DFT results

NbZrHfN$_3$(1 1 0) (I4mm), film 8.9 angstroms in thickness by DFT (PBEsol) -> DOS near E$_F$ (about ±0.2 eV) 0.354 states/eV per atom
In$_4$AsSb$_3$ (P$\bar{4}$m2), neutral As monovacancy, supercell size: 32 atoms, reference: pure elements by SevenNet-l3i5 (machine-learned potential) -> energy of formation 1.77 eV
In2TeSe (R3m) by PET-OMAD-S+D3(BJ) (machine-learned potential) (remark: without LO-TO splitting) -> top zone-centre optical mode 214 cm⁻¹
lonsdaleite Ge(10$\bar{1}$0), slab thickness 13.8 Å, H-passivated by DFT (PBEsol) -> computed E$_g$ 0.42 eV